PET-OMAD-S (machine-learned potential) run on δ′-NTi2, (100) in-plane biaxial strain of -1% (remark: without LO-TO splitting) finished: maximum zone-center phonon frequency (no LO-TO splitting) = 680 cm^-1
SevenNet-l3i5 (machine-learned potential) run on monoclinic Ta5Ti2W (C2) finished: cell volume per atom = 17.7 Å^3/atom
r2SCAN run on ullmannite-type BiIrS finished: bulk modulus = 138 GPa
r2SCAN run on ScIrGa2 (Cmcm) finished: average DOS within approximately ±0.2 eV of the Fermi level = 0.545 states/eV per atom
PET-OMat-S (machine-learned potential) run on trigonal Ge3Hg4SiTe4 (P3m1), (0001)-plane biaxial strain: -2.25%, cell clamped out of plane finished: lowest optical-branch frequency at the BZ center (negative for an imaginary mode) = 37.79 cm^-1
SevenNet-l3i5 (machine-learned potential) run on orthorhombic O4SnZr (Cmmm) finished: E_f = -2.46 eV atom⁻¹
LDA run on In4AlPAs4 (I-4m2) (remark: doubtful: the gap is so narrow that the bands may be crossed or inverted) finished: theoretical VBM–CBM gap = 0.03 eV
optB88-vdW run on trigonal S2Se4Sn3 (P3m1) finished: cell volume per atom = 26.1 Å^3/atom